Calculated properties

Compound, Space group, Method, ΔH_f [eV atom⁻¹], observed
EuAuSb, P63/mmc, DFT-PBE, -0.87, -
chalcopyrite CdSiAs2, I-42d, DFT (r2SCAN), -0.20, formation enthalpy = -0.193 eV/atom